HSE06 on r²SCAN geometries run on amorphous InGaZnO4, O atom (bonded to 1 Ga and 2 Zn; 2.55 Å from the defect) at interstitial H (charge -1; as H on metal; nearest metals In at 1.9 Å, Ga at 2.0 Å, Zn at 2.6 Å, Ga at 3.1 Å and Zn at 3.4 Å) (remark: such values missed their lab check; a learned potential made the glass; usually not the lowest form at this charge) finished: quadrupole coupling C_Q of ¹⁷O = 2.83 MHz